Computed values

- LaRu4Sb12 [Im-3], r2SCAN structure: r2SCAN+SOC areal ballistic conductance for transport normal to the (001) plane 0.189 ×10¹⁵ S/m², areal ballistic conductance for transport normal to the (110) plane 0.194 ×10¹⁵ S/m², areal ballistic conductance for transport normal to the (111) plane 0.195 ×10¹⁵ S/m²
- AgAuCd2 [Fm-3m], r2SCAN structure: PBEsol (remark: the lattice has imaginary phonons at 295 K in one or more functionals) areal ballistic conductance for transport normal to the (001) plane 0.788 ×10¹⁵ S/m², areal ballistic conductance for transport normal to the (110) plane 0.769 ×10¹⁵ S/m², areal ballistic conductance for transport normal to the (111) plane 0.798 ×10¹⁵ S/m²
- HfBi₂ [Pnnm], r²SCAN meta-GGA geometry, axes labelled b, a, c from longest to shortest: r2SCAN (remark: without dispersion, so weakly bound layers or chains may lie too far apart) areal ballistic conductance for transport normal to the (001) plane 0.112 ×10¹⁵ S/m², areal ballistic conductance for transport normal to the (100) plane 0.0730 ×10¹⁵ S/m², areal ballistic conductance for transport normal to the (010) plane 0.119 ×10¹⁵ S/m², areal ballistic conductance for transport normal to the (110) plane 0.0879 ×10¹⁵ S/m², areal ballistic conductance for transport normal to the (101) plane 0.108 ×10¹⁵ S/m², areal ballistic conductance for transport normal to the (011) plane 0.113 ×10¹⁵ S/m²
- CaPdSn [Pnma], r2SCAN-relaxed structure, b < a < c: LAK areal ballistic conductance for transport normal to the (001) plane 0.383 ×10¹⁵ S/m², areal ballistic conductance for transport normal to the (100) plane 0.282 ×10¹⁵ S/m², areal ballistic conductance for transport normal to the (010) plane 0.399 ×10¹⁵ S/m², areal ballistic conductance for transport normal to the (110) plane 0.370 ×10¹⁵ S/m², areal ballistic conductance for transport normal to the (101) plane 0.362 ×10¹⁵ S/m², areal ballistic conductance for transport normal to the (011) plane 0.417 ×10¹⁵ S/m²
- LuNiB₄ [Pbam], r²SCAN meta-GGA geometry, axes labelled b, a, c from longest to shortest: r2SCAN+SOC areal ballistic conductance for transport normal to the (001) plane 0.583 ×10¹⁵ S/m², areal ballistic conductance for transport normal to the (100) plane 0.401 ×10¹⁵ S/m², areal ballistic conductance for transport normal to the (010) plane 0.290 ×10¹⁵ S/m², areal ballistic conductance for transport normal to the (110) plane 0.374 ×10¹⁵ S/m², areal ballistic conductance for transport normal to the (101) plane 0.547 ×10¹⁵ S/m², areal ballistic conductance for transport normal to the (011) plane 0.569 ×10¹⁵ S/m²
- Hf2Ni2Sn [P42/mnm], r2SCAN structure: PBEsol areal ballistic conductance for transport normal to the (001) plane 0.353 ×10¹⁵ S/m², areal ballistic conductance for transport normal to the (100) plane 0.245 ×10¹⁵ S/m², areal ballistic conductance for transport normal to the (110) plane 0.236 ×10¹⁵ S/m², areal ballistic conductance for transport normal to the (101) plane 0.315 ×10¹⁵ S/m², areal ballistic conductance for transport normal to the (111) plane 0.299 ×10¹⁵ S/m²
- hexagonal HfRuP: r2SCAN (remark: not checked against measurements; the lattice has imaginary phonons at 295 K in one or more functionals) areal ballistic conductance for transport normal to the (0001) plane 0.724 ×10¹⁵ S/m², areal ballistic conductance for transport normal to the (10-10) plane 0.279 ×10¹⁵ S/m², areal ballistic conductance for transport normal to the (11-20) plane 0.280 ×10¹⁵ S/m², areal ballistic conductance for transport normal to the (10-11) plane 0.632 ×10¹⁵ S/m², mean ballistic G/A, averaged over all planes 0.471 ×10¹⁵ S/m²
- TiNiAs [Pnma], r2SCAN-relaxed structure, b < a < c: r2SCAN areal ballistic conductance for transport normal to the (111) plane 0.335 ×10¹⁵ S/m²
- Zr₂Al [I4/mcm], geometry optimized at the r²SCAN level: r2SCAN+SOC areal ballistic conductance for transport normal to the (001) plane 0.637 ×10¹⁵ S/m², areal ballistic conductance for transport normal to the (100) plane 0.494 ×10¹⁵ S/m², areal ballistic conductance for transport normal to the (110) plane 0.498 ×10¹⁵ S/m², areal ballistic conductance for transport normal to the (101) plane 0.647 ×10¹⁵ S/m², areal ballistic conductance for transport normal to the (111) plane 0.620 ×10¹⁵ S/m²
- CsCl-type ScCu, geometry optimized at the r²SCAN level: r2SCAN areal ballistic conductance for transport normal to the (001) plane 0.728 ×10¹⁵ S/m², areal ballistic conductance for transport normal to the (110) plane 0.809 ×10¹⁵ S/m², areal ballistic conductance for transport normal to the (111) plane 0.836 ×10¹⁵ S/m²
- Pt5SnP [P4/mmm], r2SCAN structure: r2SCAN (remark: the lattice has imaginary phonons at 295 K in one or more functionals) areal ballistic conductance for transport normal to the (001) plane 0.498 ×10¹⁵ S/m², areal ballistic conductance for transport normal to the (100) plane 0.369 ×10¹⁵ S/m², areal ballistic conductance for transport normal to the (110) plane 0.406 ×10¹⁵ S/m², areal ballistic conductance for transport normal to the (101) plane 0.432 ×10¹⁵ S/m², areal ballistic conductance for transport normal to the (111) plane 0.428 ×10¹⁵ S/m²
- LaMg₂Pd [Cmcm], geometry optimized at the r²SCAN level, axis convention a < c < b: r2SCAN+SOC areal ballistic conductance for transport normal to the (001) plane 0.310 ×10¹⁵ S/m², areal ballistic conductance for transport normal to the (100) plane 0.439 ×10¹⁵ S/m², areal ballistic conductance for transport normal to the (010) plane 0.207 ×10¹⁵ S/m², areal ballistic conductance for transport normal to the (110) plane 0.415 ×10¹⁵ S/m², areal ballistic conductance for transport normal to the (101) plane 0.419 ×10¹⁵ S/m², areal ballistic conductance for transport normal to the (011) plane 0.286 ×10¹⁵ S/m²
- CrB-type YGe, r²SCAN meta-GGA geometry, axes labelled b, a, c from longest to shortest: r2SCAN+SOC areal ballistic conductance for transport normal to the (111) plane 0.494 ×10¹⁵ S/m²
- YCuAs2 [P4/nmm], r2SCAN structure: r2SCAN areal ballistic conductance for transport normal to the (001) plane 0.0762 ×10¹⁵ S/m², areal ballistic conductance for transport normal to the (100) plane 0.495 ×10¹⁵ S/m², areal ballistic conductance for transport normal to the (110) plane 0.424 ×10¹⁵ S/m², areal ballistic conductance for transport normal to the (101) plane 0.461 ×10¹⁵ S/m², areal ballistic conductance for transport normal to the (111) plane 0.409 ×10¹⁵ S/m²
- NaSn₂As₂ [R-3m], geometry optimized at the r²SCAN level: HSE06 (remark: without dispersion, so weakly bound layers or chains may lie too far apart) areal ballistic conductance for transport normal to the (0001) plane 0.153 ×10¹⁵ S/m², areal ballistic conductance for transport normal to the (10-10) plane 0.233 ×10¹⁵ S/m², areal ballistic conductance for transport normal to the (11-20) plane 0.237 ×10¹⁵ S/m², areal ballistic conductance for transport normal to the (10-11) plane 0.230 ×10¹⁵ S/m²
- RbAu₄In₆ [P-6m2], geometry optimized at the r²SCAN level: r2SCAN areal ballistic conductance for transport normal to the (0001) plane 0.523 ×10¹⁵ S/m², areal ballistic conductance for transport normal to the (10-10) plane 0.361 ×10¹⁵ S/m², areal ballistic conductance for transport normal to the (11-20) plane 0.366 ×10¹⁵ S/m², areal ballistic conductance for transport normal to the (10-11) plane 0.492 ×10¹⁵ S/m²
- LaRu₂Si₂ [I4/mmm], geometry optimized at the r²SCAN level: r2SCAN+SOC areal ballistic conductance for transport normal to the (001) plane 0.608 ×10¹⁵ S/m², areal ballistic conductance for transport normal to the (100) plane 0.345 ×10¹⁵ S/m², areal ballistic conductance for transport normal to the (110) plane 0.361 ×10¹⁵ S/m², areal ballistic conductance for transport normal to the (101) plane 0.398 ×10¹⁵ S/m², areal ballistic conductance for transport normal to the (111) plane 0.366 ×10¹⁵ S/m²
- ThSi2-type YSi2 [I41/amd], r2SCAN structure: LAK areal ballistic conductance for transport normal to the (001) plane 0.653 ×10¹⁵ S/m², areal ballistic conductance for transport normal to the (100) plane 0.524 ×10¹⁵ S/m², areal ballistic conductance for transport normal to the (110) plane 0.558 ×10¹⁵ S/m², areal ballistic conductance for transport normal to the (101) plane 0.540 ×10¹⁵ S/m², areal ballistic conductance for transport normal to the (111) plane 0.565 ×10¹⁵ S/m²
- SrCuP [P63/mmc], r2SCAN structure: PBEsol (remark: it has a gap, or nearly one, in some functional, so may be no metal) areal ballistic conductance for transport normal to the (0001) plane 0.0352 ×10¹⁵ S/m², areal ballistic conductance for transport normal to the (10-10) plane 0.0768 ×10¹⁵ S/m², areal ballistic conductance for transport normal to the (11-20) plane 0.0768 ×10¹⁵ S/m², areal ballistic conductance for transport normal to the (10-11) plane 0.0726 ×10¹⁵ S/m²
- LaAu [Pnma], r2SCAN structure, axes b < c < a: r2SCAN areal ballistic conductance for transport normal to the (111) plane 0.311 ×10¹⁵ S/m²
- YCuSi [P6₃/mmc], geometry optimized at the r²SCAN level: r2SCAN areal ballistic conductance for transport normal to the (0001) plane 0.239 ×10¹⁵ S/m², areal ballistic conductance for transport normal to the (10-10) plane 0.294 ×10¹⁵ S/m², areal ballistic conductance for transport normal to the (11-20) plane 0.297 ×10¹⁵ S/m², areal ballistic conductance for transport normal to the (10-11) plane 0.286 ×10¹⁵ S/m²
- Al₅Mo [R-3c]: RPBE (remark: not checked against measurements) areal ballistic conductance for transport normal to the (0001) plane 0.367 ×10¹⁵ S/m², areal ballistic conductance for transport normal to the (10-10) plane 0.335 ×10¹⁵ S/m², areal ballistic conductance for transport normal to the (11-20) plane 0.330 ×10¹⁵ S/m², areal ballistic conductance for transport normal to the (10-11) plane 0.336 ×10¹⁵ S/m², mean ballistic G/A, averaged over all planes 0.340 ×10¹⁵ S/m²
- WTe2 [Pmn21], r2SCAN structure, axes a < b < c: r2SCAN+SOC (remark: without dispersion, so weakly bound layers or chains may lie too far apart; its Fermi surface is small, so slight doping could change this greatly) areal ballistic conductance for transport normal to the (111) plane 0.0278 ×10¹⁵ S/m²
- FeB-type YNi [Pnma], r2SCAN structure, axes b < c < a: r2SCAN areal ballistic conductance for transport normal to the (001) plane 0.360 ×10¹⁵ S/m², areal ballistic conductance for transport normal to the (100) plane 0.504 ×10¹⁵ S/m², areal ballistic conductance for transport normal to the (010) plane 0.557 ×10¹⁵ S/m², areal ballistic conductance for transport normal to the (110) plane 0.574 ×10¹⁵ S/m², areal ballistic conductance for transport normal to the (101) plane 0.431 ×10¹⁵ S/m², areal ballistic conductance for transport normal to the (011) plane 0.493 ×10¹⁵ S/m²